Calculated properties

Compound; Symmetry; System; Functional; Remark; Result
tungsten silicide; -; (210) facet, C11b structure, unreconstructed, vicinal to (110); LDA on rescaled PBEsol geometries; not checked against measurements; surface formation energy 2.82 J/m^2
a free-standing (112) film of 4 cation layers cut from anatase (I41/amd) TiO2; -; bare; HSE06 on r2SCAN+rVV10 geometries; not checked against measurements; "surface formation energy (mean of both faces) 0.86 J/m^2; absolute vacuum-level difference between the two surfaces 0.00 eV"
a free-standing (111) film of 5 cation layers cut from monoclinic (P21/c) ZrO2; -; with 4 × (O replaced by NH) on each face per 49 Å² cell; r2SCAN+rVV10; not checked against measurements; "surface formation energy (mean of both faces, relative to the crystal and free NH3 and H2O at 0 K) 3.02 J/m^2; relative energy (references: monoclinic P21/c bulk, free NH3 and free H2O, 0 K) 930.4 meV per cation; total-energy change per substitution of NH for O on the bare film, with uptake of NH3 and release of H2O (negative when energetically favoured) 1.120 eV"
isolated HfO2(010) slab of 2 cation layers cleaved from the bulk polar orthorhombic Pmn21 phase; -; indices defined for lattice constants 3.4, 5.1, 3.8 Å, nothing adsorbed; LDA on r2SCAN+rVV10 geometries; not checked against measurements; "surface formation energy (mean of both faces) 1.13 J/m^2; energy with respect to the bulk monoclinic (P21/c) phase 1010.3 meV per cation; energy of the parent bulk crystal relative to the bulk monoclinic (P21/c) phase 101.0 meV per cation; absolute vacuum-level difference between the two surfaces 0.00 eV"
m-Hf0.5Zr0.5O2 (111) slab in vacuum (P21/c, 5 cation layers); -; alternating Hf and Zr planes, 2 O replaced by NH per 49 Å² cell on each surface; LDA on r2SCAN+rVV10 geometries; not checked against measurements; "surface formation energy (mean of both faces, relative to the crystal and free NH3 and H2O at 0 K) 2.14 J/m^2; relative energy (references: monoclinic P21/c bulk, free NH3 and free H2O, 0 K) 655.6 meV per cation; total-energy change per substitution of NH for O on the bare film, with uptake of NH3 and release of H2O (negative when energetically favoured) 0.865 eV"
zirconium disilicide; Cmcm; (111) facet, outer planes as cut: Si2/Si/Zr/Zr at depths of 0.0/0.8/0.9/1.7 Å, axes: 3.7 × 14.8 × 3.7 Å; r2SCAN+rVV10//rev-vdW-DF2; not checked against measurements; surface formation energy (at mid-range chemical potentials) 1.87 J/m^2
(100) slab in vacuum with 5 cation layers cleaved from bulk rock-salt ZnO (space group Fm-3m); -; without adsorbed species; HSE06 on r2SCAN+rVV10 geometries; not checked against measurements; "surface formation energy (mean of both faces) 0.65 J/m^2; total energy with respect to the bulk wurtzite structure (space group P63mc) 413.5 meV per cation; energy of the crystal that it was cut from relative to the bulk wurtzite (P63mc) phase 265.5 meV per cation; absolute vacuum-level difference between the two surfaces 0.01 eV"
unsupported ultrathin film of alpha-phase Al2O3 (corundum, R-3c) consisting of 12 cation layers parallel to (10-10); -; planes indexed using lattice constants 4.8, 4.8, 13.0 Å, after adsorption of 3 NH3 on each face of the 62 Å² cell; r2SCAN on r2SCAN+rVV10 geometries; not checked against measurements; "surface formation energy (mean of both faces, relative to the crystal and free NH3 at 0 K) 1.20 J/m^2; total energy minus the energies of α-phase bulk (corundum, R-3c) and isolated NH3 at 0 K 192.3 meV per cation; energy of adsorption on the initially bare film, per NH3 (negative when energetically favoured) -1.536 eV"